## a free-standing (-111) film of 3 cation layers cut from monoclinic (P21/c) Hf0.5Zr0.5O2, Hf and Zr in alternate planes, bare
one-shot HSE06 on r2SCAN+rVV10 orbitals and geometries results
remark: not checked against measurements; the k-mesh can miss a band edge
electron affinity (from the bulk band edge, mean of both faces): 2.49 eV